At the DFT-r2SCAN level, an O atom (bonded to 1 In, 1 Ga and 1 Zn; 2.64 Å from the defect) at an O vacancy (charge +2; the missing O was bonded to 2 In, 1 Ga and 1 Zn; nearest metals Ga at 2.0 Å, Zn at 2.0 Å, In at 2.2 Å, In at 2.7 Å and In at 2.8 Å) in InGaZnO4 (amorphous, low density, 5.53 g/cm³) (remark: not checked against measurements; a learned potential made the glass; without the cell's charged background, about 0.2 eV higher per unit of positive charge; with the core hole its sign may differ) shows an initial-state O 1s binding-energy shift (relative to its element's mean in the defect-free film) of 0.46 eV and an initial-state O 1s binding-energy shift (relative to the same atom without the defect) of 0.15 eV.